DFT results

## alpha-chromium tetrafluoride (space group P4_2/mnm)
r²SCAN+U+rVV10 results
net spin moment: 0.00 μB per atom

## arsenopyrite-type FeAsTe
GGA-PBEsol results
net spin moment: 0.00 μB per atom

## KSbTe2 (space group R-3m)
r²SCAN+rVV10 results
net spin moment: 0.00 μB per atom

## Mn2 Si1 Ta1 (space group Fm-3m)
r²SCAN results
net spin moment: 0.25 μB per atom

## Cl7 Co1 Fe1 Ho1 (space group C2)
r²SCAN+U+rVV10 results
remark: 4f moments left out; the magnetic order is undecided
net spin moment: 0.10 μB per atom

## Co1 Mo1 Ni1 S4 (space group P4_122)
r²SCAN+rVV10 results
net spin moment: 0.00 μB per atom

## Si5 Y1 (space group Pm)
r²SCAN results
net spin moment: 0.00 μB per atom

## Ni3 Ru1 Sb3 (space group Cmcm)
r²SCAN+rVV10 results
remark: the magnetic order is undecided
net spin moment: 0.09 μB per atom

## B1 Cu5 O3 Se1 (space group C2/m)
r²SCAN+rVV10 results
net spin moment: 0.00 μB per atom

## zinc sulfide (space group Pa-3)
r²SCAN results
net spin moment: 0.00 μB per atom

## Au3 Cu1 Te4 (space group C2/m)
r²SCAN+rVV10 results
net spin moment: 0.00 μB per atom

## Rh1 Ta2 Zn1 (space group P4/mmm)
r²SCAN results
net spin moment: 0.00 μB per atom